Calculations on trigonal BaAlGeH (space group P3m1, trigonal) with hybrid DFT (HSE06) yield a net magnetic moment μ of 0.00 μB/atom. With r2SCAN+rVV10, we obtain for Ta5VRu2 (space group I4/mmm) a net magnetic moment μ of 0.00 μB/atom. With phonons alone in PBEsol, at 300 K, we obtain for MgAg7 (space group P-6m2) an electron mean free path at 300 K of 33.5 nm. With r2SCAN+rVV10, we obtain for AgScSe2 (space group R3m) a net magnetic moment μ of 0.00 μB/atom. Calculations on monoclinic lithium indium tungstate (space group C2/c, monoclinic) with DFT (r2SCAN) yield a net magnetic moment μ of 0.00 μB/atom. Calculations on tetragonal LiBCl4 (space group I-4, tetragonal) with DFT (r2SCAN) yield a formation energy of -1.41 eV/atom. With r2SCAN+D4, we obtain for AuICl2 (space group C2/m) an average volume per atom of 30.5 Å³/atom. With DFT (r2SCAN), we obtain for cubic Cs4NaI3 (space group Pm-3m, cubic) an average volume per atom of 63.2 Å³/atom.